Calculated properties

When SrLa4Sb4Te (I4/mmm, tetragonal) is calculated with r2SCAN meta-GGA, the net magnetic moment μ is 0.00 μB per atom. We ran r2SCAN meta-GGA on Rb5AuSn4 (I-4) and found that its atomic volume is 44.1 Å3/atom. When NaHF2 (sodium hydrogen difluoride) (Fdd2, orthorhombic) is calculated with DFT (PBE), the B_0 is 23 GPa. We ran r2SCAN meta-GGA on Na2GeO3 (sodium germanate) (Cmc21, orthorhombic) and found that its electronic dielectric permittivity ε_el (r2SCAN meta-GGA) is 2.57. We ran r2SCAN meta-GGA on LaSc2N3 (P-3m1, trigonal) and found that its calculated band gap is 0.18 eV. We ran r2SCAN+U on Cs3FeCl5 (Cmcm, orthorhombic) and found that its formation energy from the elements is -1.90 eV per atom. When TlGa4As2P3 (C2, monoclinic) is calculated with r2SCAN+rVV10, the net magnetic moment μ is 0.00 μB per atom. When SbTeI (antimony telluroiodide) (P3m1, trigonal) is calculated with derived from diffusion Monte Carlo on cohesion (with LDA's fixed nodes, against r2SCAN+rVV10), the DMC lowering of the cohesive energy is 0.19 eV per atom.